Computed values

crystal & symmetry & functional & ΔE_f [eV per atom] \\
\hline
Fe2CoNi & P4/mmm & GGA-PBEsol & 0.01 \\